Computed values

tetragonal CuAl2 (copper dialuminide) [I4/mcm], random substitution of aluminum by magnesium, 6.2 defects per 100 lattice sites, i.e. 9% of the Al sublattice by PBEsol -> typical distance from Mg to the nearest Mg 3.77 Å, typical distance from Mg to the nearest Cu 2.62 Å, typical distance from Mg to the nearest Al 2.86 Å, typical distance from Cu to the nearest Cu 2.40 Å, typical distance from Cu to the nearest Al 2.53 Å, typical distance from Al to the nearest Al 2.71 Å
fluorinated (-111) face of monoclinic-phase HfO2 carrying 18.3 fluorine atoms per square nanometer, C atom (bonded to 2 C and F; one of 2 alike) of intact adsorbed hexafluorobutadiene, adsorption density 0.76 nm⁻² by PBEsol ΔSCF on r2SCAN+rVV10 geometries (remark: not checked against measurements; the surface is metastable, as it has a lower form) -> core-level C 1s binding-energy shift (relative to C bonded to 2 C and F in gaseous C4F6) -0.60 eV
TaN [P-6m2], free-standing 3.05 nm thick (10-10) film, 24 atomic layers, unlike faces with the top one Ta-terminated by PBEsol + non-self-consistent spin-orbit coupling on rescaled r2SCAN geometries -> density of states at the Fermi level 0.160 states/(eV atom)
(100) LiF surface, reaction Li* + F* + iPrOH(g) → Li(OiPr)* + HF(g) at a top Li atom (originally bonded to 5 F), surface unit cell of 1.18 nm² by HSE06-D3(BJ)//r2SCAN+rVV10 (remark: not checked against measurements) -> reaction energy of the ligand's uptake 0.80 eV
(101)-oriented alpha-cristobalite SiO2 with 4.9 Q3 Si-OH surface sites per nm², band of the bend of OH bonded to Si (mixed with the Si-O stretch of OH bonded to Si; motion of the slab's own bonds; the 2nd highest in wavenumber of 3 such; one mode per cell) at the reacting site after the step Ta-O-H* + HfCl4 → Ta-O-HfCl3* + HCl (earlier: TaCl5 binds at O-H and loses Cl as HCl, then H2O replaces the grafted group's Cl with OH, releasing HCl (four times)), 1.6 nm² supercell by r2SCAN+rVV10 (remark: the product may have lower forms) -> share of the named motion in the band 45 %
GeSe glass, one H2 molecule, min.-energy site, 1 cell, d(center–nearest atom) = 2.78 Å in pristine glass, min. contact d(H···Se) = 2.73 Å by r2SCAN on r2SCAN+rVV10 geometries (remark: not checked against measurements; a learned potential made the glass) -> solution energy (from the free gas, negative if bound) 0.12 eV
reaction Ni(dmap)2* → Ni(dmap)* + dmap* on Ni/Si-terminated NiSi(111) precovered with 7.8 Ni per nm², 1.54 nm² cell, dmap: 1-dimethylamino-2-propoxide by rev-vdW-DF2 (remark: the barrier may be too high, as the path starts above the reactants' lowest state; DFT didn't follow the whole path) -> Ni-O distance in the transition state (breaking bond) 1.97 Å, magnitude of the transition state's imaginary frequency (rigid slab) 53 cm-1, net Bader charge on the adsorbate in the transition state -0.66 e, zero-point correction to the forward barrier -0.04 eV
alpha-Al2O3 [R-3c], La on Al's site next to Zn on Al's site, in its lowest form at each charge by HSE06 (remark: the supercell may bias an open shell's anisotropy; not checked against measurements) -> change in formation energy at a hydrostatic volume change of -1.5% (charge 0) 542 meV, change in formation energy at a hydrostatic volume change of +1.5% (charge 0) -531 meV, change in formation energy at -2% biaxial strain in the (001) plane (charge 0) 1420 meV, change in formation energy at +2% biaxial strain in the (001) plane (charge 0) -1348 meV, change in formation energy at -1% strain under uniaxial stress along [100] in the most favourable orientation (charge 0) 202 meV, change in formation energy at +1% strain under uniaxial stress along [100] in the most favourable orientation (charge 0) -299 meV